Calculated properties

S$_3$Sc$_2$ [C2/c], (010) facet, 10.8 Å thick film by GGA-PBEsol -> γ$_{surf}$ 0.53 J/m²
KH4MnO2Cl3 [P-1], neutral native O interstitial (O_i), 44-atom cell by HSE06 -> calculated max. energy gap near E$_F$ 4.679 eV, calculated HOMO-LUMO energy gap ΔE$_{HL}$ 4.679 eV, total spin magnetic moment of the cell 20 Bohr magnetons, largest atomic spin magnetic moment 4.589 Bohr magnetons